Computed values

Crystal & Space group & Method & DOS(E$_{F}$) [states/eV per atom] & Average electron speed at the Fermi level [10⁵ m/s] \\
\hline
CdIn & P-6m2 & LAK & 0.424 & 13.63 \\
GeSb & F-43m, no. 216 & PW91 & 1.129 & 4.535 \\